Calculated properties

SevenNet-l3i5 (machine-learned potential) predicts that Au1 Ba2 Cu1 (space group Fm-3m, #225) (fixed Ca2AuCu cell) (remark: without LO-TO splitting) has a top optical phonon of 113 cm-1.